Within r²SCAN, Ba2Ag5AsSe5S (Cm) is found to have a mass density of 6.266 g/cm³, a mean distance to the closest neighbouring atom of 2.675 Å, a unit cell dimension a of 14.00 Å, a length of lattice vector b of 4.276 Å, a c lattice constant of 11.68 Å and a β angle of the conventional unit cell of 94.41 degrees.
Be2ZnHgS4 (P-42m) was studied in HSE06, where its mass density equals 4.698 g/cm³, its mean distance to the closest neighbouring atom equals 2.221 Å, its unit cell dimension a equals 5.193 Å, its c lattice constant equals 5.403 Å and its mean Be-site bond distance (CN = 4) equals 2.154 Å.
Ni2Ga2Ge (P-3m1) was studied in r²SCAN, where its mass density equals 8.000 g/cm³, its mean distance to the closest neighbouring atom equals 2.417 Å, its unit cell dimension a equals 4.011 Å, its c lattice constant equals 4.908 Å and its mean Ga-site bond distance (CN = 8) equals 2.574 Å.
Within r²SCAN, LaCu4Ag2 (I4/mmm) is found to have a mass density of 8.700 g/cm³, a mean distance to the closest neighbouring atom of 2.568 Å, a unit cell dimension a of 6.592 Å, a c lattice constant of 5.349 Å and a mean Cu-site bond distance (CN = 9) of 2.746 Å.
Pb2GeSi2 (R-3m) was studied in r²SCAN, where its mass density equals 6.425 g/cm³, its mean distance to the closest neighbouring atom equals 2.529 Å, its unit cell dimension a equals 3.744 Å, its c lattice constant equals 69.39 Å and its mean Pb-site bond distance (CN = 4) equals 3.288 Å.
Within r²SCAN, NaCl-type BaO (under biaxial strain of +1% in the (001) plane) is found to have a mass density of 5.905 g/cm³, a mean distance to the closest neighbouring atom of 2.752 Å, a d_min(O–first shell) of 2.752 Å, a d_max from O to its first coordination shell of 2.799 Å and a relative change in the (001) interplanar spacing of -0.703 %. Experiment gives unstrained BaO (halite type, Fm-3m) a density of 6.02 g/cm³.
LaYO4 (P1) was studied in HSE06, where its mass density equals 5.705 g/cm³, its mean distance to the closest neighbouring atom equals 1.988 Å, its unit cell dimension a equals 5.556 Å, its length of lattice vector b equals 5.571 Å, its c lattice constant equals 5.840 Å and its mean interatomic distance between lanthanum and its 4 nearest neighbouring atoms equals 2.362 Å.
Within r²SCAN, CsRbTlInTe2 (Pm) is found to have a mass density of 5.017 g/cm³, a mean distance to the closest neighbouring atom of 3.284 Å, a unit cell dimension a of 6.467 Å, a length of lattice vector b of 4.866 Å, a c lattice constant of 16.68 Å and a β angle of the conventional unit cell of 90.68 degrees.